First-principles data

[PET-OMat-S (machine-learned potential)] ordered Zr1.5Ti0.5FeAl3 (R3m, No. 160): polycrystalline shear wave velocity = 3.714 km s⁻¹, Debye temperature from elastic constants = 482.8 K
[PBEsol] Ba2PbSrO4 (P4/mmm, No. 123): polycrystalline shear wave velocity = 2.474 km s⁻¹, Debye temperature from elastic constants = 308.4 K
[MACE-MPA-0 (machine-learned potential)] Li4Mg2ZnCdAs4 (I-42m): polycrystalline shear wave velocity = 2.833 km s⁻¹, Debye temperature from elastic constants = 346.8 K
[PBEsol+D4] Cs2KOI (P4/mmm, No. 123): polycrystalline shear wave velocity = 1.614 km s⁻¹, Debye temperature from elastic constants = 163.1 K
[PBEsol] KAgAu2Se2 (C2/m, No. 12): polycrystalline shear wave velocity = 1.069 km s⁻¹, Debye temperature from elastic constants = 117.9 K
[HSE06] V2MoCo9 (P-3m1, No. 164): polycrystalline shear wave velocity = 4.324 km s⁻¹, Debye temperature from elastic constants = 651.0 K
[HSE06] ordered Ca2Mg0.5Zn0.5O3 (C2/m, No. 12): polycrystalline shear wave velocity = 4.095 km s⁻¹, Debye temperature from elastic constants = 589.2 K
[PBEsol] NaO2Cl (Cmcm, No. 63): polycrystalline shear wave velocity = 1.917 km s⁻¹, Debye temperature from elastic constants = 258.0 K
[LDA] ordered Ga0.75Al0.25As0.25Sb0.75 (Pmm2, No. 25): polycrystalline shear wave velocity = 2.558 km s⁻¹, Debye temperature from elastic constants = 284.1 K
[PBEsol] NbCoPd (Imm2, No. 44): polycrystalline shear wave velocity = 2.364 km s⁻¹, Debye temperature from elastic constants = 328.6 K
[PBEsol] Rb2KCu3Cl6 (C2/m): polycrystalline shear wave velocity = 0.763 km s⁻¹, Debye temperature from elastic constants = 76.87 K
[Stillinger-Weber (force field)] ordered Cd0.75Hg0.25S0.25Se0.25Te0.5 (Amm2, No. 38): polycrystalline shear wave velocity = 1.882 km s⁻¹, Debye temperature from elastic constants = 201.7 K
[PBEsol] SnPbTe2 (P4/mmm, No. 123): polycrystalline shear wave velocity = 1.970 km s⁻¹, Debye temperature from elastic constants = 204.4 K; vs observed: Pb0.50Sn0.50Te (alloy, NaCl structure, Fm-3m): Debye temperature = 181.7 K (from elastic constants, from room-temperature elastic constants)
[PET-OMat-S (machine-learned potential)] AuAlSeS (P-1, No. 2): polycrystalline shear wave velocity = 2.147 km s⁻¹, Debye temperature from elastic constants = 258.6 K
[PBEsol] MgWO4 (Cmcm, No. 63): polycrystalline shear wave velocity = 2.691 km s⁻¹, Debye temperature from elastic constants = 374.9 K
[PET-OMat-S (machine-learned potential)] ordered Ba3Sn0.5Ge1.5Pb (C2, No. 5): polycrystalline shear wave velocity = 1.596 km s⁻¹, Debye temperature from elastic constants = 156.8 K
[MACE-MPA-0 (machine-learned potential)] ordered SrCaSi0.5Ge0.5O4 (C2, No. 5): polycrystalline shear wave velocity = 3.161 km s⁻¹, Debye temperature from elastic constants = 426.4 K
[PBEsol] ordered Mg0.5Hg0.5S (Cm, No. 8): polycrystalline shear wave velocity = 1.978 km s⁻¹, Debye temperature from elastic constants = 236.7 K
[PET-OMAD-S (machine-learned potential)] ordered Zr0.5Ti0.5 (P4/mmm, No. 123): polycrystalline shear wave velocity = 1.772 km s⁻¹, Debye temperature from elastic constants = 222.7 K
[PBEsol] Ge2O3 (P2_1/c, No. 14): polycrystalline shear wave velocity = 3.539 km s⁻¹, Debye temperature from elastic constants = 528.0 K
[MACE-MPA-0 (machine-learned potential)] ordered Ba0.5Sr0.5SbO2Cl (Amm2, No. 38): polycrystalline shear wave velocity = 2.204 km s⁻¹, Debye temperature from elastic constants = 265.2 K
[PBEsol] Au3Cu2Ag (C2/m, No. 12): polycrystalline shear wave velocity = 1.540 km s⁻¹, Debye temperature from elastic constants = 209.7 K
[PBEsol] ordered CdSn0.5Si0.5As0.5Sb1.5 (P1, No. 1): polycrystalline shear wave velocity = 1.974 km s⁻¹, Debye temperature from elastic constants = 210.7 K
[MACE-MPA-0+D3(BJ) (machine-learned potential)] ordered Cd0.25Hg0.25Zn0.5Te0.25Se0.75 (Cm, No. 8): polycrystalline shear wave velocity = 1.544 km s⁻¹, Debye temperature from elastic constants = 172.1 K
[MACE-MPA-0 (machine-learned potential)] Sr6Ir3Zn2Cd (Cm, No. 8): polycrystalline shear wave velocity = 1.414 km s⁻¹, Debye temperature from elastic constants = 145.1 K
[PBEsol] CSi5 (Imm2): polycrystalline shear wave velocity = 5.346 km s⁻¹, Debye temperature from elastic constants = 697.1 K
[MACE-MPA-0 (machine-learned potential)] Hf5ZrO6 (P-6, No. 174): polycrystalline shear wave velocity = 2.030 km s⁻¹, Debye temperature from elastic constants = 291.3 K
[MACE-MPA-0 (machine-learned potential)] YLu5Al2O2 (I4/mmm, No. 139): polycrystalline shear wave velocity = 2.487 km s⁻¹, Debye temperature from elastic constants = 299.9 K
[PBEsol] AlGa2PO7 (Cm, No. 8): polycrystalline shear wave velocity = 3.979 km s⁻¹, Debye temperature from elastic constants = 600.2 K
[PET-OMat-S (machine-learned potential)] Ta3Cr2MoCo3Pt3 (P-1, No. 2): polycrystalline shear wave velocity = 2.689 km s⁻¹, Debye temperature from elastic constants = 368.9 K
[r²SCAN] AgBiW2O8 (P-1, No. 2): polycrystalline shear wave velocity = 2.222 km s⁻¹, Debye temperature from elastic constants = 309.9 K
[r²SCAN] Sc5InN6 (Pmmm, No. 47): polycrystalline shear wave velocity = 5.445 km s⁻¹, Debye temperature from elastic constants = 789.7 K